{"compound": "P at the Σ13 (431)[-111] symmetric tilt grain boundary in bcc Mo", "system": "one solute atom per 1.01 nm²", "method": "r²SCAN", "remark": "not checked against measurements", "E_seg^FS (substitutional site in bulk Mo → most stable site on either fracture surface, negative = bound) [eV]": -2.79}